{"compound": "La1 O8 Ta2 Y1", "space_group": "#5", "system": "Nb incorporated on the Ta sublattice (site 1 of 2), 1/4 substitution", "method": "MACE-MPA-0 (machine-learned potential)", "substitution energy [eV]": 0.93}
{"compound": "MnCr2Se4", "space_group": "P-1", "system": "neutral H interstitial, 28-atom cell, from the pure elements", "method": "DFT (r2SCAN)", "remark": "doubtful: it includes the strain energy of another functional's geometry", "formation energy [eV]": 1.86}
{"compound": "O6 Sn1 Ti2", "space_group": "#162", "system": "(10-10) surface plane, film thickness 13.0 Å", "method": "HISS+SOC", "electron affinity [eV]": 4.13}
{"compound": "As1 Ge1 Nb1", "space_group": "#129", "system": "(100) surface plane, film thickness 7.1 Å", "method": "DFT (r2SCAN)", "work function [eV]": 4.44}
{"compound": "Pd7 Pt3", "space_group": "#2", "system": "Ag incorporated on the Pd sublattice (site 1 of 4), 1/21 substitution", "method": "optB88-vdW", "remark": "doubtful: it includes the strain energy of another functional's geometry", "substitution energy [eV]": 0.06}
{"compound": "FeBi2SnO6", "space_group": "P21/c", "system": "(010) surface, 9.0 Å film", "method": "PBEsol+U", "ionization potential [eV]": 4.98}
{"compound": "BaAgGaGe2", "space_group": "I-4m2", "system": "(100) surface, 9.2 Å film", "method": "hybrid DFT (HSE06)", "remark": "doubtful: it includes the strain energy of another functional's geometry", "surface energy [J/m2]": 0.64}
{"compound": "Pd5 Pt4 Zn4", "space_group": "#87", "method": "DFT-PBEsol", "density of states within about 0.4 eV of the Fermi level [states/eV per atom]": 0.657, "shear modulus (Hill average) [GPa]": 58.36, "Young's modulus (Hill average) [GPa]": 159.6, "elastic constant C11 [GPa]": 245.2, "elastic constant C12 [GPa]": 172.1, "elastic constant C13 [GPa]": 178.6}